Within r²SCAN, CdTe (F$\bar{4}$3m, No. 216) ((111)[1$\bar{1}$0] shear loading, all other σ$_{ij}$ = 0) is found to have a shear modulus (at small strain) of 10.5 GPa.
Within r²SCAN, Cu (Fm$\bar{3}$m, No. 225) ((111)[$\bar{1}$$\bar{1}$2] shear loading, all other σ$_{ij}$ = 0) is found to have a shear modulus (at small strain) of 38 GPa.